Simulation summary

pseudobrookite-type magnesium dititanate was studied in optB88-vdW, where its hole mass (harmonic mean over directions) equals 1.073 m_e.